DFT results

SrNiRuGe2 (space group F222, no. 22) by MACE-MPA-0 (machine-learned potential) (remark: doubtful: the cell and its end members may not have kept one structure) → mixing enthalpy with respect to I4/mmm SrRu2Ge2 and I4/mmm SrNi2Ge2 -0.714 meV atom⁻¹